Computed values

unpassivated GaSb(110) surface, etch step *SbH + HF(g) → F (on 1 Ga) + *SbH-H (HF splitting its H-F bond; once the site has reacted with 1 HF), 1.58 nm² cell by r2SCAN+rVV10 → new Sb-H bond length in the product 1.70 Å
amorphous indium gallium zinc oxide with an atomic ratio of In:Ga:Zn = 3:1:2, Zn atom (bonded to 5 O; 3.62 Å from the defect) at interstitial H (charge -1; as a hydroxyl; nearest metals Ga at 2.4 Å, Ga at 2.5 Å, In at 2.6 Å, In at 2.7 Å and Zn at 3.2 Å) by LAK on r2SCAN geometries (remark: such values missed their lab check; a learned potential made the glass; it may ionize in a larger cell; metals trap two of the electrons, and in HSE06 such forms are almost never as stable as charge +1) → nuclear quadrupole coupling constant C_Q of ⁶⁷Zn 8.9 MHz
indium zinc oxide (amorphous, 1 In per 2 Zn), Zn atom (bonded to 3 O and 1 H; to 5 O without the defect; 1.71 Å from the defect) at an O vacancy holding one H (charge -1; as H on metal; the missing O was bonded to 1 In and 3 Zn; nearest metals Zn at 1.9 Å, Zn at 2.1 Å, In at 2.3 Å, Zn at 2.4 Å and Zn at 2.8 Å) by r2SCAN (remark: not checked against measurements; a learned potential made the glass; it may ionize in a larger cell; metals trap two of the electrons, and in HSE06 such forms are almost never as stable as charge +1; without the cell's charged background, about 0.2 eV higher per unit of positive charge; with the core hole its sign may differ) → initial-state Zn 1s core-level binding energy shift relative to the Zn average in the defect-free film 0.71 eV, ΔEB(Zn 1s, initial state) with respect to the same site in the defect-free cell 0.17 eV
α-AlF3(01-12) at its fivefold site, ligand transfer F* + TiCl4 → Cl* + TiFCl3, which hands Cl to a top Al atom (originally bonded to 5 F; already with 2 Cl in place of as many F), 1.92 nm² cell by r2SCAN+rVV10 (remark: not checked against measurements; other bonds change too; the ligand ends on another atom) → overall reaction energy, separated reactants to separated products 0.04 eV